Simulation summary

Formula & Symmetry & experimental value & Functional & Remark & Formation energy from the elements [eV per atom] \\
\hline
ZrNbMn & Imma, No. 74 & - & SevenNet-0 (machine-learned potential) & doubtful: it relaxed to a cell whose proportions differ from the given one's by over 8% & 0.04 \\
WTaS3Se & P3m1 & - & PBE & doubtful: it includes the strain energy of another functional's geometry & -0.87 \\
ThO₂ & I4₁/amd, No. 141 & ThO2 (Fm-3m): formation enthalpy = -1227.2 kJ/mol & r2SCAN & - & -3.94 \\
Au₄PbGeP₄ & Amm2, No. 38 & - & r2SCAN & doubtful: it includes the strain energy of another functional's geometry & -0.08 \\